DFT results

When CrIrTe (No. 38) is calculated with r²SCAN+rVV10, the volume is 20.6 Å3/atom.